- PdMn in P4/mmm, on the lattice of NiMn: r2SCAN+rVV10 density of states within about 0.2 eV of the Fermi level 0.425 states/eV per atom, spin polarisation near the Fermi level -50.70 %, largest spin moment on one atom 3.950 μB; vs experiment: unstrained PdMn (CuAuI type, P4/mmm): ordered moment 4.4 μB (for Mn, 298 K, neutron diffraction)
- tungsten mononitride (WN) in C2/m: r2SCAN+rVV10 density of states within about 0.2 eV of the Fermi level 0.183 states/eV per atom, mean Fermi velocity 6.498 10⁵ m/s
- GaVS4 in Cmmm, at 12 GPa: DFT-PBEsol density of states within about 0.2 eV of the Fermi level 0.390 states/eV per atom
- NiCu5 in C2/m, +2% (001) biaxial strain: DFT-r2SCAN density of states within about 0.2 eV of the Fermi level 0.400 states/eV per atom, energy relative to the unstrained cell 8.424 meV/atom, mean in-plane stress, positive in tension 5.936 GPa
- FeNiB2 in Pmn2_1: DFT (LDA) (remark: doubtful) density of states within about 0.2 eV of the Fermi level 0.403 states/eV per atom
- TlBi in Pm-3m: revPBE+D3(BJ) density of states within about 0.2 eV of the Fermi level 0.552 states/eV per atom, mean Fermi velocity 11.52 10⁵ m/s
- MnRh3B2C2 in P-6m2: DFT (LDA) density of states within about 0.2 eV of the Fermi level 0.293 states/eV per atom
- elemental cadmium (Cd) in Fm-3m: DFT-PBEsol density of states within about 0.2 eV of the Fermi level 0.358 states/eV per atom, elastic constant C11 84.69 GPa, elastic constant C12 45.72 GPa, elastic constant C44 -0.80 GPa
- In4N2PSb in Cm, (001) in-plane biaxial strain of +2%, no out-of-plane cell relaxation: DFT-PBEsol density of states within about 0.2 eV of the Fermi level 0.231 states/eV per atom, energy relative to the unstrained cell 8.332 meV/atom, mean in-plane stress, positive in tension 2.961 GPa
- HfNbCN in P3m1: DFT-PBEsol density of states within about 0.2 eV of the Fermi level 0.173 states/eV per atom, mean Fermi velocity 4.793 10⁵ m/s
- Li2Mg3As2Se in P4/mmm: r2SCAN+D3(BJ) density of states within about 0.2 eV of the Fermi level 0.180 states/eV per atom
- VW3 in Cmmm, -1% biaxial strain in the (001) plane: DFT-PBEsol density of states within about 0.2 eV of the Fermi level 0.460 states/eV per atom, energy relative to the unstrained cell 4.554 meV/atom, mean in-plane stress, positive in tension -5.180 GPa